Simulation summary

Q: What does PBEsol on HSE06 geometries give for the W–Ga complex ($\mathrm{W_{Hf}}$–$\mathrm{Ga_{Hf}}$) in HZO (space group Pc) (polar orthorhombic phase, Hf and Zr in alternate (001) planes, charge 0, spin 1/2, about C1 symmetry, nucleus: Zr with 7 O at 2.06 to 2.27 Å, 3.39 Å from the atom with the most spin) (remark: hardly checked against measurements for such a metal; the isotropic part lacks core polarization)?
A: The axial ⁹¹Zr hyperfine coupling b (A∥ = a + 2b) is -0.82 MHz.